* Pd<sub>6</sub>Ag<sub>5</sub>Sn in P2/m, no. 10: r²SCAN abs. cross section per particle volume (small sphere in water, 400–700 nm) 23 μm²/μm³, abs. cross section per particle volume (small sphere in water, 700–1350 nm) 5.2 μm²/μm³
* Sr<sub>3</sub>Pt<sub>2</sub>Al<sub>9</sub> in Immm, no. 71: r²SCAN CIELAB lightness 78, color coordinate a* 2, b* (CIELAB color) 0.00, chroma C* 2
* GdCu(SeO3)2Cl in P-1: r²SCAN+U ΔH<sub>f</sub> -1.6 eV per atom
* In<sub>2</sub>HfF<sub>6</sub> in P-3m1, no. 164: r²SCAN mean In Bader volume 31.5 Å^3, mean Hf Bader volume 9.8 Å^3, mean F Bader volume 17.3 Å^3
* Au2AlSn in P21/m: r²SCAN real part of the dielectric function at 633 nm -21, imaginary dielectric function ε<sub>2</sub>(633 nm) 26
* K<sub>3</sub>Nd(C<sub>2</sub>O<sub>4</sub>)<sub>3</sub>·3H<sub>2</sub>O in P-1, no. 2: r²SCAN+rVV10 K 3p orbital occupancy per atom 6.0, mean energy of the filled potassium 3p states measured from the valence band edge -11.14 eV, Nd 5d orbital occupancy per atom 1.2, mean energy of the filled neodymium 5d states measured from the valence band edge -3.90 eV, H 1s orbital occupancy per atom 0.4, mean energy of the filled hydrogen 1s states measured from the valence band edge -6.65 eV
* C10H10V in P21/c: r²SCAN+rVV10 E above hull 197 meV atom⁻¹, cohesive energy (E<sub>coh</sub>) 5.03 eV per atom, density 1.54 g/cc
* Sr<sub>3</sub>Pd<sub>2</sub> in P4/mbm, no. 127: r²SCAN CIELAB lightness 76, color coordinate a* -2, b* (CIELAB color) 4, chroma C* 5
* zinc phosphinate (Zn(H<sub>2</sub>PO<sub>2</sub>)<sub>2</sub>) in Pmma, no. 51: r²SCAN+rVV10 conduction-band effective mass 0.64 m_0
* Tl2PdICl3 in Amm2: r²SCAN+rVV10 mean Tl Bader volume 30.5 Å^3, mean Pd Bader volume 22.1 Å^3, mean I Bader volume 43.3 Å^3, mean Cl Bader volume 28.6 Å^3
* Ag<sub>2</sub>In<sub>8</sub>Sn<sub>3</sub> in C2/m, no. 12: r²SCAN density of states at the Fermi energy 0.37 per eV per atom
* CaYbNi4Ge2 in P-6m2: r²SCAN ΔH<sub>f</sub> -0.5 eV per atom
* YZrF<sub>7</sub> in P2<sub>1</sub>, no. 4: r²SCAN m<sub>e</sub>* along b 2.3 m_0, electron m* (∥ a) 2.4 m_0
* TaPt<sub>6</sub>In in P4/mmm, no. 123: r²SCAN modulus of rigidity (G) 92.9 GPa, E 247 GPa, Poisson ratio 0.33, density 19.1 g/cc, bulk modulus B 242 GPa, universal anisotropy index A^U 0.18
* W<sub>2</sub>FeB<sub>2</sub> in Immm, no. 71: r²SCAN logarithmic volume derivative of the magnetic moment 3.73, bulk modulus B 315 GPa
* LiTh<sub>2</sub>Ir<sub>4</sub>Si<sub>3</sub> in P-4m2, no. 115: r²SCAN density of states at the Fermi energy 0.55 per eV per atom